DFT results

Calculations on SrPb3F8 [R-3m] with PBE0 yield a calculated least direct gap of 6.78 eV, a density of 6.91 g/cm³ and an energy above competing phases of 1 meV/atom.

With HSE06 hybrid DFT, we obtain for LiLuTi₂O₆ [R3, rhombohedral] a calculated least direct gap of 5.40 eV.

Calculations on Cs₂Si₂S₅ [P2₁/m, monoclinic] with HSEsol yield a calculated least direct gap of 4.47 eV, a density of 2.65 g/cm³ and an energy above competing phases of 14 meV/atom.

Calculations on RbTl₂AlF₆ [Fm-3m, cubic] with HSE06 hybrid DFT yield a calculated least direct gap of 5.92 eV.